Computed values

Electrons in YPtSb (#216) was studied in HSE06 + spin-orbit coupling, where its Seebeck coefficient at 600 K and a carrier concentration of 1e+18 cm⁻³ equals -631 μV/K, its Seebeck coefficient at 600 K and a carrier concentration of 1e+19 cm⁻³ equals -475 μV/K, its Seebeck coefficient at 600 K and a carrier concentration of 1e+20 cm⁻³ equals -290 μV/K and its Seebeck coefficient at 600 K and a carrier concentration of 1e+21 cm⁻³ equals -121 μV/K. Within DFT (r2SCAN), Y2HfO5 (#15) (remark: without LO-TO splitting) is found to have a top zone-centre optical mode of 717 1/cm. Within r²SCAN+rVV10, Ba4TeSeS2 (#10) is found to have a root-mean-square displacement of Ba along one axis at 0 K of 0.040 Å, a root-mean-square displacement of Te along one axis at 0 K of 0.040 Å, a root-mean-square displacement of Se along one axis at 0 K of 0.047 Å and a root-mean-square displacement of S along one axis at 0 K of 0.058 Å. Within DFT (r2SCAN), LuNbO4 (#12) is found to have a total (electronic + ionic) dielectric constant of 45. In the lab, LuNbO4 (C2/c) shows a static permittivity of 17.4 (ceramic, microwave frequency (GHz)).